Calculated properties

| Formula | Space group | Method | Result |
|---|---|---|---|
| VCr₃ | Fm-3m | r²SCAN | bare intraband plasma frequency ħω_p 5.13 eV; lowest volume plasmon energy E_p 10.15 eV; solar absorptance at zero transmittance 45 %; visible light transmittance of a 10 nm film 13 %; mean imaginary dielectric constant ε₂ due to interband transitions at wavelengths of 800 to 2500 nm 12 |
| Ba2LaYS4 | P2/m | r2SCAN+rVV10 | bare intraband plasma frequency ħω_p 4.14 eV; lowest unscreened intraband plasma energy over electric-field directions 4.07 eV; lowest volume plasmon energy E_p 1.90 eV; energy width of the transparent range above the plasmon 0.13 eV; solar absorptance at zero transmittance 52 %; visible light transmittance of a 10 nm film 88 % |
| MoRu₃ | Pmm2 | r²SCAN | bare intraband plasma frequency ħω_p 6.81 eV; lowest unscreened intraband plasma energy over electric-field directions 6.18 eV; lowest volume plasmon energy E_p 11.11 eV; localized surface plasmon resonance quality factor −ε_1/ε_2 at 633 nm 0.00; solar absorptance at zero transmittance 30 %; visible light transmittance of a 10 nm film 8 % |
| MgZn₃Al | P2₁/m | r²SCAN | bare intraband plasma frequency ħω_p 6.47 eV; lowest unscreened intraband plasma energy over electric-field directions 6.03 eV; lowest volume plasmon energy E_p 12.98 eV; localized surface plasmon resonance quality factor −ε_1/ε_2 at 633 nm 0.64; solar absorptance at zero transmittance 22 %; visible light transmittance of a 10 nm film 8 % |
| BaMgPd₂In₄ | Amm2 | r²SCAN | bare intraband plasma frequency ħω_p 4.17 eV; lowest unscreened intraband plasma energy over electric-field directions 3.66 eV; lowest volume plasmon energy E_p 11.29 eV; localized surface plasmon resonance quality factor −ε_1/ε_2 at 633 nm 0.43; solar absorptance at zero transmittance 36 %; visible light transmittance of a 10 nm film 24 % |
| V₅Ru₂ | C2/m | r²SCAN | bare intraband plasma frequency ħω_p 5.12 eV; lowest unscreened intraband plasma energy over electric-field directions 4.92 eV; lowest volume plasmon energy E_p 10.57 eV; solar absorptance at zero transmittance 36 %; visible light transmittance of a 10 nm film 12 %; bandwidth of hyperbolic dispersion 0.00 eV |
| HfTa5C5 | C2/m | r²SCAN | bare intraband plasma frequency ħω_p 3.93 eV; lowest unscreened intraband plasma energy over electric-field directions 3.48 eV; lowest volume plasmon energy E_p 23.43 eV; solar absorptance at zero transmittance 46 %; visible light transmittance of a 10 nm film 24 %; bandwidth of hyperbolic dispersion 0.00 eV |
| RhPdAl₄ | C2/m | r²SCAN | bare intraband plasma frequency ħω_p 4.38 eV; lowest unscreened intraband plasma energy over electric-field directions 3.32 eV; lowest volume plasmon energy E_p 18.42 eV; solar absorptance at zero transmittance 48 %; visible light transmittance of a 10 nm film 23 %; bandwidth of hyperbolic dispersion 0.00 eV |
| YAgAl₂ | R-3m | r²SCAN | bare intraband plasma frequency ħω_p 3.55 eV; lowest unscreened intraband plasma energy over electric-field directions 2.79 eV; lowest volume plasmon energy E_p 13.50 eV; solar absorptance at zero transmittance 42 %; visible light transmittance of a 10 nm film 22 %; bandwidth of hyperbolic dispersion 0.00 eV |
| Ta₃MoFe₂ | P4/mmm | r²SCAN | bare intraband plasma frequency ħω_p 3.62 eV; lowest unscreened intraband plasma energy over electric-field directions 2.52 eV; lowest volume plasmon energy E_p 21.90 eV; solar absorptance at zero transmittance 39 %; visible light transmittance of a 10 nm film 13 %; bandwidth of hyperbolic dispersion 0.00 eV |
| Ir₄PdAl₅ | P4/mmm | r²SCAN | bare intraband plasma frequency ħω_p 4.59 eV; lowest unscreened intraband plasma energy over electric-field directions 4.23 eV; localized surface plasmon resonance quality factor −ε_1/ε_2 at 633 nm 0.21; solar absorptance at zero transmittance 45 %; visible light transmittance of a 10 nm film 39 %; mean imaginary dielectric constant ε₂ due to interband transitions at wavelengths of 800 to 2500 nm 30 |
| ScZrFeRu | F-43m | r²SCAN | bare intraband plasma frequency ħω_p 5.29 eV; lowest volume plasmon energy E_p 12.19 eV; solar absorptance at zero transmittance 46 %; visible light transmittance of a 10 nm film 22 %; mean imaginary dielectric constant ε₂ due to interband transitions at wavelengths of 800 to 2500 nm 16 |
| SrPd4GaSn2 | R-3m | r²SCAN | bare intraband plasma frequency ħω_p 5.50 eV; lowest unscreened intraband plasma energy over electric-field directions 3.32 eV; lowest volume plasmon energy E_p 11.94 eV; localized surface plasmon resonance quality factor −ε_1/ε_2 at 633 nm 0.50; solar absorptance at zero transmittance 36 %; visible light transmittance of a 10 nm film 38 % |
| LaRhTl | P-62m | r²SCAN | bare intraband plasma frequency ħω_p 3.20 eV; lowest unscreened intraband plasma energy over electric-field directions 2.78 eV; lowest volume plasmon energy E_p 10.01 eV; solar absorptance at zero transmittance 43 %; visible light transmittance of a 10 nm film 23 %; bandwidth of hyperbolic dispersion 0.00 eV |
| Heusler Rh₂MnGe | - | r²SCAN | bare intraband plasma frequency ħω_p 4.72 eV; lowest volume plasmon energy E_p 19.18 eV; solar absorptance at zero transmittance 50 %; visible light transmittance of a 10 nm film 28 %; mean imaginary dielectric constant ε₂ due to interband transitions at wavelengths of 800 to 2500 nm 18 |
| NiPdZnIn | F-43m | r²SCAN | bare intraband plasma frequency ħω_p 7.33 eV; lowest volume plasmon energy E_p 12.56 eV; localized surface plasmon resonance quality factor −ε_1/ε_2 at 633 nm 0.12; solar absorptance at zero transmittance 34 %; visible light transmittance of a 10 nm film 35 %; mean imaginary dielectric constant ε₂ due to interband transitions at wavelengths of 800 to 2500 nm 5.3 |
| Y₄PdAg | F-43m | r²SCAN | bare intraband plasma frequency ħω_p 1.24 eV; lowest volume plasmon energy E_p 11.76 eV; localized surface plasmon resonance quality factor −ε_1/ε_2 at 633 nm 0.02; solar absorptance at zero transmittance 43 %; visible light transmittance of a 10 nm film 22 %; mean imaginary dielectric constant ε₂ due to interband transitions at wavelengths of 800 to 2500 nm 34 |
| MgInSn | I4mm | r²SCAN | bare intraband plasma frequency ħω_p 8.84 eV; lowest unscreened intraband plasma energy over electric-field directions 7.43 eV; lowest volume plasmon energy E_p 12.05 eV; localized surface plasmon resonance quality factor −ε_1/ε_2 at 633 nm 1.9; solar absorptance at zero transmittance 13 %; visible light transmittance of a 10 nm film 13 % |
| Sr₂Cu₇Al₁₂ | P-3 | r²SCAN | bare intraband plasma frequency ħω_p 4.53 eV; lowest unscreened intraband plasma energy over electric-field directions 3.99 eV; lowest volume plasmon energy E_p 14.10 eV; localized surface plasmon resonance quality factor −ε_1/ε_2 at 633 nm 0.35; solar absorptance at zero transmittance 31 %; visible light transmittance of a 10 nm film 18 % |
| PdPtSb | P4/nmm | r²SCAN | bare intraband plasma frequency ħω_p 4.94 eV; lowest unscreened intraband plasma energy over electric-field directions 4.89 eV; lowest volume plasmon energy E_p 14.27 eV; localized surface plasmon resonance quality factor −ε_1/ε_2 at 633 nm 0.23; solar absorptance at zero transmittance 41 %; visible light transmittance of a 10 nm film 31 % |
| La₂IrPtIn₄ | Amm2 | r²SCAN | bare intraband plasma frequency ħω_p 3.39 eV; lowest unscreened intraband plasma energy over electric-field directions 3.32 eV; lowest volume plasmon energy E_p 12.55 eV; solar absorptance at zero transmittance 45 %; visible light transmittance of a 10 nm film 23 %; bandwidth of hyperbolic dispersion 0.00 eV |
| V₄Al₂CN | P-3m1 | r²SCAN | bare intraband plasma frequency ħω_p 3.90 eV; lowest unscreened intraband plasma energy over electric-field directions 1.80 eV; lowest volume plasmon energy E_p 18.27 eV; solar absorptance at zero transmittance 47 %; visible light transmittance of a 10 nm film 25 %; bandwidth of hyperbolic dispersion 0.00 eV |
| Mg₈RuAu₂ | Immm | r²SCAN | bare intraband plasma frequency ħω_p 4.39 eV; lowest unscreened intraband plasma energy over electric-field directions 2.82 eV; lowest volume plasmon energy E_p 11.41 eV; localized surface plasmon resonance quality factor −ε_1/ε_2 at 633 nm 0.26; solar absorptance at zero transmittance 35 %; visible light transmittance of a 10 nm film 21 % |
| Y6SbAs2P3 | C2/m | r²SCAN | bare intraband plasma frequency ħω_p 1.82 eV; lowest volume plasmon energy E_p 16.09 eV; solar absorptance at zero transmittance 63 %; visible light transmittance of a 10 nm film 41 %; bandwidth of hyperbolic dispersion 0.00 eV; mean imaginary dielectric constant ε₂ due to interband transitions at wavelengths of 800 to 2500 nm 7.1 |